Crystal  Space group  System  Theory  Calculated electronic band gap [eV]
monoclinic O$_4$WZn  -  +2% [010] uniaxial strain  HSE06  4.50
Sr4ZrPb3O12  P-1  -  r2SCAN+SOC  1.69
CaF$_6$InV  P312, no. 149  -2.25% [0001] uniaxial strain  HSEsol  3.15
Ti3Se  R-3c  -  LDA  0.00
At$_2$Br  C2, no. 5  -  HSE06+D3(BJ)  1.39
BaI$_6$Pb$_2$  R$\bar{3}$m, no. 166  -  TASK  3.61
AlAsO$_6$Sr$_2$  Fm$\bar{3}$m, no. 225  -  HSE03  2.98
orthorhombic PtRuLa2Si6  Amm2, No. 38  -  HISS  0.00
Nb$_5$O$_{12}$TaZr$_2$  P1, no. 1  -  HSE06  1.90
Ti4Co7Ni  P2/m  at 10 GPa  HSE03  0.00
BiLuO3  R3c  -  rSCAN  3.47
Al3Ga2Sb2As3  Cm  -  BLYP  0.90